{"formula": "ScAl₇N₈", "sg": "#8", "case": "Nb on the Al site (Nb_Al), ordered compound, not a random alloy, Wyckoff site 2a, 4 × N at d_avg = 1.91 Å", "xc": "G0W0@r2SCAN + r2SCAN relaxation energies", "remark": "less sure for a partly filled d or f shell; the host's gap may be too narrow; not converged with the cell's size; not checked against measurements", "E(+/2+) - E_VBM [eV]": 3.09}
{"formula": "Mg3CdTe4", "sg": "P-43m", "case": "Ta on Mg's site, an ordered alloy", "xc": "r2SCAN+rVV10 with HSE06 band edges", "remark": "spin-orbit coupling matters here, and is left out; less sure for a partly filled d or f shell; an unsure finite-size correction; the host's gap may be too narrow", "E(2+/3+) - E_VBM [eV]": 0.34, "E_CBM - E(2+/3+) [eV]": 2.42}
{"formula": "Ge₄SeS₃", "sg": "#2", "case": "Zr on the Ge site (Zr_Ge), ordered alloy, 2i site coordinated by 2 S and 1 Se, mean distance 2.48 Å", "xc": "HSE06 hybrid DFT", "remark": "less sure for a partly filled d or f shell", "E(+/2+) - E_VBM [eV]": 0.62, "E_CBM - E(+/2+) [eV]": 1.01, "E(0/+) - E_VBM [eV]": 1.34, "E_CBM - E(0/+) [eV]": 0.29}
{"formula": "C on an outer N site in free-standing monolayer MoSi₂N₄", "xc": "r2SCAN+rVV10", "remark": "a shallow level, mostly set by the cell's size; depends on the cell's size; such values missed their lab check", "E(-/0) - E_VBM [eV]": 0.39, "E_CBM - E(-/0) [eV]": 1.51, "charge-state transition energy E(0/-1) on the absolute vacuum scale [eV]": -5.08}
{"formula": "zircon-type ZrSiO₄", "case": "Ce on the Si site (Ce_Si)", "xc": "HSE06 hybrid DFT", "remark": "less sure for a partly filled d or f shell; the carriers may be the host's own; a charge may not be stable; the host's gap may be too narrow; not checked against measurements", "E(0/2+) - E_VBM [eV]": 1.18, "E_CBM - E(0/2+) [eV]": 5.28}
{"formula": "B3 AlAs", "case": "Te–Si complex (Te_As–Si_Al), most stable configuration of each charge state", "xc": "DD-r2SCAN", "remark": "the pair may not be bound; not checked against measurements", "E(0/2+) - E_VBM [eV]": 1.41, "pressure derivative of the (+2/0) level position above the valence-band maximum [meV/GPa]": -1, "pressure derivative of the (+2/0) level depth below the conduction-band minimum [meV/GPa]": -17}
{"formula": "an extra Ir atom in borophosphosilicate glass with three B and two P to 14 Si", "case": "mean over cells' lowest sites", "xc": "PBEsol on r2SCAN geometries", "remark": "not checked against measurements; the glass is a bond-switching model; inside a band", "E(2+/3+) - E_VBM [eV]": -0.14}
{"formula": "GaAlSb₂", "sg": "#115", "case": "interstitial Li (Liᵢ), chemically ordered alloy", "xc": "r2SCAN+rVV10 with HSE06 band edges + a hydrogenic model with r2SCAN's band mass", "remark": "a lower state may be missing; spin-orbit coupling matters here, and is left out", "E(0/+) - E_VBM [eV]": 1.08, "E_CBM - E(0/+) [eV]": 0.01}
{"formula": "intralayer Nb interstitial in free-standing monolayer 2H-MoS₂", "xc": "HSE06 hybrid DFT", "remark": "the same atoms are lower as another defect; such values missed their lab check", "E(+/2+) - E_VBM [eV]": -0.44, "E_CBM - E(+/2+) [eV]": 2.66, "charge-state transition energy E(+2/+1) on the absolute vacuum scale [eV]": -6.81, "E(0/+) - E_VBM [eV]": 0.41, "E_CBM - E(0/+) [eV]": 1.81, "charge-state transition energy E(+1/0) on the absolute vacuum scale [eV]": -5.97}
{"formula": "zinc-blende GaAs", "sg": "F-43m", "case": "Pd on Ga's site, net spin 2 μB at charge -1 and 1 μB at charge -2", "xc": "r2SCAN meta-GGA", "remark": "the spin is unsure; this method missed its lab check", "E(2-/-) - E_VBM [eV]": 0.93, "E_CBM - E(2-/-) [eV]": 0.02}
{"formula": "diamond cubic Si", "case": "C–Pt complex (Cᵢ–Pt_Si), total magnetic moment 1 μB for q = +1 and 0 μB for q = 0, metastable configuration at q = 0", "xc": "HSE06 hybrid DFT", "remark": "the same atoms are lower as another defect", "E(0/+) - E_VBM [eV]": 0.41, "E_CBM - E(0/+) [eV]": 0.73}
{"formula": "cubic La₂O₃", "sg": "#206", "case": "interstitial F (Fᵢ)", "xc": "DD-RSH-CAM", "remark": "r2SCAN misplaces the host's 4f levels; a lower state may be missing; the guest may have taken a host atom's site; the host's gap may be too wide; this method missed its lab check", "E(-/+) - E_VBM [eV]": 2.18, "E_CBM - E(-/+) [eV]": 4.04}
{"formula": "MgZn₇Se₈", "sg": "#216", "case": "Mo on the Mg site (Mo_Mg), chemically ordered alloy", "xc": "HSE06 hybrid DFT", "remark": "less sure for a partly filled d or f shell; the host's gap may be too narrow", "E(+/2+) - E_VBM [eV]": 0.95, "E_CBM - E(+/2+) [eV]": 1.54}
{"formula": "tetragonal perovskite PbTiO₃", "case": "Pd on the Pb site (Pd_Pb)", "xc": "r2SCAN with HSE06 band edges", "remark": "less sure for a partly filled d or f shell; the host's gap is unsure", "E(2-/0) - E_VBM [eV]": 2.25, "E_CBM - E(2-/0) [eV]": 0.81}
{"formula": "Al7BN8", "sg": "Cm", "case": "Gd on Al's site, an ordered alloy, on the 4b site with 4 N neighbours at a mean 1.90 Å", "xc": "r2SCAN with HSE06 band edges", "remark": "a charge may not be stable; the carriers may be the host's own; the host's gap may be too narrow; 4f levels left out", "E(2-/-) - E_VBM [eV]": 4.86, "E_CBM - E(2-/-) [eV]": 0.23}
{"formula": "B4 ZnO", "case": "S–Ag complex (S_O–Ag_Zn), most stable configuration of each charge state", "xc": "DD-r2SCAN", "remark": "its two charges lie on unlike sites or axes; not checked against measurements", "E(0/3+) - E_VBM [eV]": 1.05, "pressure derivative of the (+3/0) level position above the valence-band maximum [meV/GPa]": -20, "pressure derivative of the (+3/0) level depth below the conduction-band minimum [meV/GPa]": 36}